Ti2La2O7 (P21, no. 4) / r2SCANh, of the electrons alone, at long wavelengths / optical index n 2.205 / optical anisotropy Δn 0.094
Ti5O9 (P-1, no. 2) / HSE06, on the structure from r2SCAN+U, of the electrons alone, at long wavelengths / optical index n 2.634 / optical anisotropy Δn 0.632
V2MnO6 (Pbcn, no. 60) / HSE06, on the structure from r2SCAN+U, of the electrons alone, at long wavelengths / optical index n 2.597 / optical anisotropy Δn 0.249
Lu2W3O12 (P-421m) / r2SCANh, of the electrons alone, at long wavelengths / optical index n 1.752 / optical anisotropy Δn 0.040
Zn2CdTeIBr3 (Imm2, no. 44) / r2SCAN, of the electrons alone, at long wavelengths / optical index n 2.032 / optical anisotropy Δn 0.206
Sn5CdRh4NbSc4Li5 (I-4, no. 82) / r2SCANh, of the electrons alone, at long wavelengths / optical index n 4.267 / optical anisotropy Δn 0.010
Bi2O3 (P-421c) / PBEsol, of the electrons alone, at long wavelengths / optical index n 2.592 / optical anisotropy Δn 0.051 [observed: Bi2O3 (P21/c): refractive index = 2.45 (at 589 nm)]
SnGa4S4 (Pa-3, no. 205) / HSEsol, of the electrons alone, at long wavelengths / optical index n 2.708 / optical anisotropy Δn 0.000
Zn4TiMo6N12 (P312) / r2SCANh, of the electrons alone, at long wavelengths / optical index n 3.683 / optical anisotropy Δn 0.716
Mo3V2O14 (Pc, no. 7) / r2SCAN+U, of the electrons alone, at long wavelengths / optical index n 2.326 / optical anisotropy Δn 0.534
γ-Ti3O5 (C2/c, no. 15) / PBEsol+U, of the electrons alone, at long wavelengths / optical index n 2.425 / optical anisotropy Δn 0.162 [observed: Ti3O5 (C2/m): refractive index = 2.19 (at 589 nm, least principal value)]
MoTa2SnTeSe2S3 (P-1, no. 2) / r2SCAN, of the electrons alone, at long wavelengths / optical index n 3.848 / optical anisotropy Δn 0.537
NbTi6Gd9O28 (R-3m, no. 166) / HSE06, on the structure from r2SCAN, of the electrons alone, at long wavelengths / optical index n 2.194 / optical anisotropy Δn 0.065
NbZrBiPbO7 (P41, no. 76) / r2SCANh, of the electrons alone, at long wavelengths / optical index n 2.284 / optical anisotropy Δn 0.048
W3Ta2OsGa2Mg2Sr4Ba6O30 (Immm, no. 71) / r2SCAN+U, of the electrons alone, at long wavelengths / optical index n 2.519 / optical anisotropy Δn 0.748
FeCa4O5 (C2/m, no. 12) / PBEsol+U, of the electrons alone, at long wavelengths / optical index n 2.044 / optical anisotropy Δn 0.019